[PBE] Fe3Rh3AsP2 (space group Pm), +2.25% uniaxial strain along [010], other dimensions held: average nearest-neighbor distance ⟨d_NN⟩ = 2.348 Å, distance from arsenic to the closest atom in its first coordination shell = 2.324 Å, maximum distance from As to its first-shell neighbors = 2.590 Å